Simulation summary

| compound | symmetry | system | functional | result |
|---|---|---|---|---|
| SrCu7O12 | Im-3 | Zn substituting for Cu (4-fold site), 1 in 14 | r2SCAN+rVV10 | density of states N(E) averaged over approximately EF ± 0.4 eV 0.419 states/eV per atom |
| Ba2TiRuO6 | I4/mmm | La substituting for Ba, 1 in 6 | r²SCAN | density of states N(E) averaged over approximately EF ± 0.4 eV 0.222 states/eV per atom; near-EF spin polarization -95.67 %; net magnetic moment of the simulation cell (spin only) 5 Bohr magnetons; max. atomic spin moment ms 1.111 Bohr magnetons |
| CaPdSn | #157 | substitutional Ag on the Pd site (AgPd) (next to 6 Ca and 3 Sn), 1 out of 9 | HSE06 | density of states N(E) averaged over approximately EF ± 0.4 eV 0.396 states/eV per atom |
| MgHf₂Pd₉ | #123 | neutral Pd vacancy (VPd) (site 3 of 4), 24-site supercell | r2SCAN+SOC | density of states N(E) averaged over approximately EF ± 0.4 eV 0.430 states/eV per atom |
| NaBa₃Ru₂O₉ | #164 | substitutional Sr on the Ba site (SrBa) (site 1 of 2), 1 out of 6 | PBEsol | density of states N(E) averaged over approximately EF ± 0.4 eV 0.605 states/eV per atom |
| Zr₁₂AgAl₃ | #123 | neutral Zr vacancy (VZr) (site 2 of 5), 32-site supercell | HSE06 | density of states N(E) averaged over approximately EF ± 0.4 eV 0.735 states/eV per atom |
| Nb3Mo13 | Pm-3m | - | WC | density of states N(E) averaged over approximately EF ± 0.4 eV 0.519 states/eV per atom |
| BaOsBiO₆ | #149 | - | TM | density of states N(E) averaged over approximately EF ± 0.4 eV 0.346 states/eV per atom; near-EF spin polarization 59.99 %; max. atomic spin moment ms 0.755 Bohr magnetons |
| CsCl-type nickel monoaluminide | - | - | rev-vdW-DF2 | density of states N(E) averaged over approximately EF ± 0.4 eV 0.433 states/eV per atom |
| ZrTa₂C₃ | #15 | neutral H interstitial (Hᵢ), 36-site supercell | rMS-RPBEl | density of states N(E) averaged over approximately EF ± 0.4 eV 0.269 states/eV per atom |
| Ni₉Sn₂Sb | #139 | - | PBEsol | density of states N(E) averaged over approximately EF ± 0.4 eV 0.873 states/eV per atom |
| AuAg3 | C2/m | neutral Ag vacancy (next to 9 Ag and 3 Au), 36-atom cell | PBEsol | density of states N(E) averaged over approximately EF ± 0.4 eV 0.269 states/eV per atom |